Computed values

monoclinic HfO2 [P21/c], Ti on Hf's site next to interstitial O, charge +2, C1 symmetry
functional: PBEsol at r²SCAN's lattice
mean distance from O to 2 O neighbours (for the defect's O): 1.470 Å